DFT results

copper-containing Σ = 7 (321)[$\bar{1}$11] symmetrical tilt boundary in body-centred cubic Mo, substituting for Mo, 1.08 solute atoms per nm² by LAK + Landauer transport (remark: the same calculation in r2SCAN missed its lab check on pure metals' clean boundaries; may not be converged) -> Δγ$_{GB}$ (specific resistance change from the clean GB) 0.095 fΩ m², Sharvin-corrected specific resistance 0.897 fΩ m², mean electron reflection probability 50.7 %, conductance per area from the Landauer formula 0.5651 ×10¹⁵ S/m²
interstitial C at the asymmetric 70° grain boundary (10 -6 -4 1)/(8 -6 -2 -9) in hcp Ru, site ranked 1 of 94 from the most stable by a learned potential, 0.99 solute atoms per nm² by r2SCAN + Landauer transport (remark: this method missed its lab check on pure metals' clean boundaries) -> Δγ$_{GB}$ (specific resistance change from the clean GB) -0.022 fΩ m², Sharvin-corrected specific resistance 0.737 fΩ m², R̄ (incident from (10 $\bar{6}$ $\bar{4}$ 1) grain) 50.8 %, R̄ (incident from (8 $\bar{6}$ $\bar{2}$ $\bar{9}$) grain) 56.7 %, conductance per area from the Landauer formula 0.7294 ×10¹⁵ S/m²
Ag at the Σ27 (115)[1-10] symmetric tilt grain boundary in fcc Cu, substituting for Cu, 3.01 solute atoms per nm² by LAK + Landauer transport (remark: the same calculation in r2SCAN missed its lab check on pure metals' clean boundaries; may depend on the cell's size; may not be converged) -> Δγ$_{GB}$ (specific resistance change from the clean GB) 0.019 fΩ m², Sharvin-corrected specific resistance 0.143 fΩ m², mean electron reflection probability 13.9 %, conductance per area from the Landauer formula 0.9707 ×10¹⁵ S/m²